r²SCAN run on Ru2Si3 (Pbcn), interstitial He finished: single-atom helium binding energy in the host = -3.08 eV, relaxation volume of one He interstitial = 5.8 Å³, total magnetic moment of the cell with one extra He atom relative to the pristine cell = 0.00 μB
r²SCAN run on CuHgInTe3 (copper mercury indium telluride) (No. 122) finished: cell volume per atom = 32.0 Å³/atom